trigonal Ir2Ni (No. 164), biaxial ε∥ = +0.75%, (11-20) plane | HSE12s | volume: 13 Å³/atom
tetragonal CrFePt6 (No. 123), biaxial ε∥ = +0.8%, (110) plane | r²SCAN | lattice constant a: 5.502 Å | lattice constant c: 3.936 Å | density: 17.82 g/cm³ | mean distance to the nearest neighbour: 2.743 Å | shortest distance from Pt to its first shell of neighbours: 2.735 Å | longest distance from Pt to its first shell of neighbours: 2.791 Å